According to r2SCAN+rVV10, Fm-3m TiN(100) on R-3 BaSnF6(11-20) (remark: this method failed a lab check: work of separation) has a work of separation of 1.20 J/m².
According to r2SCAN+rVV10 with HSE06 band edges, F-43m LuNiSb(110) on Fm-3m K2O(110), fit 2 has a valence offset (film less substrate) of 2.28 eV and a conduction offset (film less substrate) of -0.592 eV.
At the r2SCAN+rVV10 with HSE06 band edges level, Fm-3m Mg2Si(110) on Pnnm CaCl2(110) shows a valence offset (film less substrate) of 4.47 eV and a conduction offset (film less substrate) of -2.04 eV.
At the DFT (r2SCAN) level, intermetallic MnPtAl (space group P6₃/mmc, #194) shows a shear modulus of 56 GPa and a Young's modulus of 150 GPa.
According to r2SCAN+rVV10, intermetallic Nb₆FeAl (space group Pm3̄, #200) has a magnetic moment of 0.00 μB/atom.
At the r2SCAN+rVV10 level, the fcc Al(110)/CsCl-type NdHg(110) interface shows a work of separation of 1.84 J/m², a shortest distance across of 2.73 Å and a contact potential of 0.750 eV.
According to r2SCAN+rVV10, the orthorhombic ScGe(010)/zinc-blende AlSb(100) interface has a shortest distance across of 2.66 Å and an interface dipole of -1.55 eV.
According to r2SCAN+rVV10 with HSE06 band edges, P-3m1 Mg3Nb6O11(01-12) on P63/mmc MoSe2(0001), fit 2 has a valence offset (film less substrate) of 0.249 eV and a conduction offset (film less substrate) of 0.0288 eV.
At the r2SCAN+rVV10 with HSE06 band edges level, Pm-3m SrZrO3(100) on Fd-3m Ge(100) shows a valence offset (film less substrate) of -4.00 eV and a conduction offset (film less substrate) of 0.175 eV.
According to r2SCAN+rVV10 with HSE06 band edges, rhombohedral MgPSe₃(0001) contacted by orthorhombic Nb₃B₄(001) (remark: this method failed a lab check: a barrier's change between two metals on one substrate) has an electron barrier of 1.08 eV and a hole barrier of 1.92 eV.
According to HSE06+SOC, the GaAs₀.₉₃₇₅P₀.₀₆₂₅/In₀.₄₃₇₅Al₀.₅₆₂₅As₀.₀₆₂₅P₀.₉₃₇₅ heterojunction, pseudomorphic on GaAs(001) has an electron barrier from the first layer into the second of 0.0809 eV, a hole barrier from the first layer into the second of 0.712 eV, a calculated first layer's gap of 1.35 eV and a calculated second layer's gap of 2.15 eV.
At the r2SCAN+rVV10 level, the hexagonal Cr₂AlC(0001)/tetragonal ThOS(001) interface (remark: this method failed a lab check: work of separation) shows a work of separation of 2.44 J/m².
According to r2SCAN+rVV10, the hexagonal Ti(0001)/monoclinic HfZrO₄(001) [ferroelectric hafnia (100)] interface, coincidence cell 3 has a shortest distance across of 1.98 Å and an interface dipole of 0.617 eV.
At the r2SCAN+rVV10 level, Pm-3m Rb3AuO(110) on F-43m GaAs(110) shows a work of separation of 0.364 J/m², a shortest distance across of 3.54 Å and an interface dipole of -2.52 eV.
At the r2SCAN+rVV10 with HSE06 band edges level, a tetragonal BaWO₄(001)/orthorhombic Sr₃Sn₂O₇(100) stack shows a valence offset (film less substrate) of -1.21 eV and a conduction offset (film less substrate) of 0.872 eV.
According to r2SCAN+rVV10, the fcc Cu(111)/orthorhombic YCuS₂(001) interface has a shortest distance across of 2.33 Å and an interface dipole of 0.673 eV.